{"compound": "orthorhombic Cs₄Br₂IClF₄", "space_group": "Amm2, No. 38", "method": "TPSS", "remark": "doubtful: it includes the strain energy of another functional's geometry", "energy of mixing from Cs2BrClF2 and Cs2BrIF2 in the I4mm structure [meV/atom]": 6.681}